Q: What does HISS give for the CaLiAs(001) surface (Pnma) (11.8 Å thick film)?
A: The theoretical minimum vertical band gap is 1.417 eV.

As measured, Sb2S3 (Pnma) has a smallest direct gap of 1.72 eV (single crystal, direct, optical absorption).
Q: What does rev-vdW-DF2 give for orthorhombic antimony trisulfide?
A: The theoretical minimum vertical band gap is 1.222 eV.